First-principles data

formula; system; functional; remark; result
α-Al2O3; native oxygen interstitial next to substitutional carbon on the aluminum site (O_i–C_Al), charge -3, atom: Al with 5 O at 1.76 to 2.27 Å and 1 C at 1.86 Å, 1.9 Å from the defect; r2SCAN ΔSCF; such values missed their lab check, which had only other elements; "Al 2p core-level shift relative to the perfect crystal -2.00 eV; initial-state contribution to the Al 2p core-level shift relative to the perfect crystal -1.92 eV; final-state contribution to the Al 2p core-level shift relative to the perfect crystal -0.08 eV"
AlN; nitrogen vacancy defect next to substitutional boron on the aluminum site (VN–BAl), charge +1, atom: Al with 3 N at 1.88 to 1.90 Å, 1.9 Å from the defect; PBEsol ΔSCF on r2SCAN geometries; such values missed their lab check, which had only other elements; Al 2p core-level shift relative to the perfect crystal 0.41 eV